Simulation summary

We ran AM05 on the (010) surface of Ba2NiB2O6 (C2/m) (7.9 Å film) and found that its ionization potential is 4.12 eV.
When BeCdSSe(11-20) surface (P3m1, #156) (film thickness 5.7 Å) is calculated with DFT (r2SCAN), the ionization potential is 6.00 eV.